Simulation summary

LDA predicts that a (110)-oriented tetragonal Bi2 Ga1 In1 surface [I-42d, tetragonal] (4.6 Å slab) has an ionization potential of 4.47 eV.
PBEsol predicts that a free-standing 2D crystal of Hf4 S7 Se1 has an ionization potential of 6.07 eV.